First-principles data

With r2SCAN meta-GGA, we obtain for the (011) surface of DyMnOs (Imma) a work function of 2.85 eV.